Compound  Space group  Method  Remark  Reciprocal of the direction-averaged inverse hole effective mass [m_e]
copper niobium oxide (CuNbO3)  R-3  PBEsol  doubtful  3.882
Cs2PbF2Cl2  I4/mmm  r2SCAN  -  0.726
ordered CuIn0.5Al0.5Te2  I-42m  r2SCAN+SOC  -  0.191
Hg2SiTe4  I-42m  r2SCAN+rVV10+SOC  -  0.159